DFT results

formula; symmetry; case; functional; remark; result
ZnZrO3; No. 161; -; PBEsol; -; bulk modulus 174 GPa
PdNiGe2; No. 31; V_Ni⁰ center, 32 atoms per supercell, pure elements as reference; PBE; doubtful: it includes the strain energy of another functional's geometry; formation energy 0.94 eV
Rh3Al; No. 194; V_Rh⁰ center, periodic cell with 24 atoms; PBEsol; -; density of states within about 0.4 eV of the Fermi level 1.048 states/eV per atom
Zn2PI; No. 160; two-dimensional (2D) nanosheet, 2-layer; HSE06@PBE; doubtful; electron affinity 3.05 eV
Pb2HfTiO6; No. 99; V_O⁰ center (next to 1 Ti), 40 atoms per supercell, pure elements as reference; PBEsol; -; formation energy 5.03 eV
TaAsO5; No. 62; V_O⁰ center (site 4 of 4), 28 atoms per supercell, pure elements as reference; revTPSS; doubtful: it includes the strain energy of another functional's geometry; formation energy 2.05 eV
alpha-PbF2; -; (001) surface, 15.7 Å thick film; HSE06@PBE; -; ionization energy 7.57 eV
ScTaB4; No. 47; P_B center (site 1 of 2), 12.5% P-doped; PBEsol; -; density of states within about 0.4 eV of the Fermi level 0.279 states/eV per atom
Al5SbP3As; No. 1; -; PBE; -; mean distance from Sb to its 4 nearest neighbours 2.644 Å
TiSn2S3Se3; No. 156; -; LDA; -; formation energy -0.67 eV per atom
Mn2IrCoGe2; No. 187; (11-20) surface, 8.3 Å thick film; PBEsol; -; magnetic moment 1.17 μB per atom
Hf2Ge; I4/mcm; neutral Ge vacancy, 24-atom cell; revPBE; -; density of states within about 0.4 eV of the Fermi level 0.527 states/eV per atom